Calculated properties

ScCoBN(100) slab in P4/nmm, t_film = 6.6 Å by GGA-PBEsol → work function 4.1 eV
IrCoAl2(110) slab in P4/mmm, t_film = 4.1 Å by r²SCAN → mean nearest-neighbor separation 2.471 Å, slab thickness between the outermost nuclei 2.373 Å, minimum interatomic distance 2.444 Å
LaPdCuGa(11-20) slab in R3m, t_film = 8.7 Å by HSE → computed E_gap 0.0 eV
Pt4Ni3Ga(100) slab in I4/mmm, t_film = 7.7 Å by HSE (remark: doubtful: the cells may be in different spin or electronic states, so their differences needn't come from the stated change) → magnetic moment per atom 0.5 μB/atom
Mg2CoWO6 in R3, neutral Li interstitial, 40-atom supercell, elemental reference states by HSE → E_f 0.0 eV
ordered PtS1.5Se0.5 in P2_1/m, 2D sheet, 1 monolayer by sX-LDA → computed smallest direct gap 1.895 eV
Pd4CuAl3 in P4/mmm, (110) surface, 10.7 Å film by SCAN+rVV10 → work function 4.9 eV
AuCuF6(010) slab in P2_1/c, t_film = 13.8 Å by HSE → computed E_gap 0.0 eV
MgNiO3 in R-3 by r²SCAN → heat of formation -1.7 eV/atom
VAu3(110) slab in P4/nmm, t_film = 8.8 Å by r²SCAN (remark: doubtful: the cell isn't fully relaxed) → work function 4.8 eV
Sc3GaN in Pm-3m, neutral N vacancy defect, 35-atom supercell, elemental reference states by r²SCAN → E_f 5.5 eV
MoWSi3C5 in Cm by DFT-LDA (remark: doubtful: it includes the strain energy of another functional's geometry) → alloy formation enthalpy from the Imm2 parent compounds W2Si3C5 and Mo2Si3C5 -0.061 meV per atom
WReS4 in Cm by r2SCAN+D3(BJ) → heat of formation -0.7 eV/atom
Au6Cu2Ga in C2/m by GGA-PBEsol → density of states within about 0.4 eV of the Fermi energy 0.290 states/eV per atom
Ti2Ni2GeSi in Pmc2_1 by HISS → computed E_gap 0.0 eV
HfSSe in C2/m, sheet, 3 layers by r²SCAN → electron affinity χ 5.1 eV
K2MnCl4Br2(101) slab in I4/mmm, t_film = 17.0 Å by r²SCAN → maximum atom-resolved spin moment 3.070 μB
wurtzite MgSe by r²SCAN → lattice parameter a 4.222 Å, lattice parameter c 6.813 Å; vs lab value: a = 4.145, c = 6.723 Å (hexagonal)
Na3LuCl6 in R-3, neutral native Cl interstitial, 30-atom supercell by r2SCAN50 (remark: doubtful: the cells may differ in a second way, such as a distortion that only some of them made, so their differences needn't come from the stated change) → computed maximum bandgap in the neighbourhood of the Fermi energy 5.554 eV, computed energy gap between occupied and unoccupied states 5.554 eV
MgPd2Cu, (110) surface slab, around 11 angstroms thick, outermost copper swapped out for gold by vdW-DF → work function 4.3 eV
ordered ZnS0.5Te0.5 in Cm, substitutional Bi impurity at the Te site (site 2 of 3), 1/9 substitution by GGA-PBEsol → energy of substitution 1.7 eV
VRu2Zn in P4/mmm by PET-MAD-S 1.6 (machine-learned potential) → Hill-averaged shear modulus GH 80.89 GPa, E_VRH 213.1 GPa, second-order elastic constant C11 338.7 GPa, second-order elastic constant C12 155.9 GPa, second-order elastic constant C13 128.0 GPa, second-order elastic constant C33 265.5 GPa
Ge3SSeTe in P1, neutral S vacancy defect (site 1 of 2), 36-atom supercell, elemental reference states by PET-MAD-S 1.6 (machine-learned potential) → E_f 2.1 eV
BiSbOS2 in P4/nmm, substitutional P impurity at the S site (1-fold site), 12.5% P substitution by r2SCAN+D3(BJ) → lattice parameter a 3.868 Å, lattice parameter c 13.87 Å, avg. dopant–NN distance 2.422 Å, per-atom volume change ΔV/V0 0.105 %